Calculated properties

AlAsO4 (P3121), +0.8% uniaxial strain along [0001] by DFT-PBE → unit-cell edge length a 5.129 Å, unit-cell parameter c 11.58 Å, density 3.133 g/cm³, mean nearest-neighbour (NN) spacing 1.725 Å, shortest As–neighbor distance in the first coordination shell 1.714 Å, maximum first-shell bond length around arsenic 1.718 Å [experimental value: unstrained AlAsO4 (P3121): a = 5.06 Å; unstrained AlAsO4 (alarsite, P3121): density 3.32 g/cm³]
gallium aluminum phosphide GaAlP2 (#8), uniaxial strain ∥ [010]: -2.25% by DFT-PBE → unit-cell edge length a 25.64 Å, cell length b 3.809 Å, unit-cell parameter c 6.784 Å, density 3.196 g/cm³, mean nearest-neighbour (NN) spacing 2.367 Å, shortest Al–neighbor distance in the first coordination shell 2.364 Å
ScGe2SbTe5 (#156), -1% (0001) biaxial strain by DFT-PBE → hole effective mass (harmonic mean over directions) 0.126 m_0
In4BrClI2 (#8), at 0.5 GPa by DFT-HSE06 → computed bandgap energy 1.25 eV
copper monoxide (#131), uniaxial strain ∥ [110]: +1% by DFT-r2SCAN → density of states N(E) averaged over approximately EF ± 0.2 eV 0.554 states/eV per atom, average Fermi velocity 2.953 10⁵ m/s, energy relative to the unstrained structure 0.063 meV/atom, applied uniaxial stress (σ > 0 for tension) 0.196 GPa
Mg6Sb3As (#166) by TPSS → computed bandgap energy 0.28 eV
ZrGe3O8 (C222) by DFT-PBEsol → computed bandgap energy 2.56 eV
rock-salt lead monotelluride (#225), -1.5% (110) biaxial strain by MACE-MPA-0 (machine-learned potential) → energy relative to the unstrained structure 3.559 meV/atom, average in-plane stress (tensile positive) -1.094 GPa
ZrHfCN (#160) by r2SCAN+rVV10 → density of states N(E) averaged over approximately EF ± 0.2 eV 0.225 states/eV per atom, average Fermi velocity 8.991 10⁵ m/s
barium zirconium hafnium oxide Ba2ZrHfO6 (#225), lattice fixed to that of Ba2ZrTiO6 by DFT-PBE → computed Eg^dir 3.377 eV
Hf4S5Se3, free-standing 2D crystal by DFT-PBE → ionization energy 5.83 eV
titanium niobium germanide TiNbGe4 (#22), at 20 GPa by DFT-PBEsol → computed bandgap energy 0.00 eV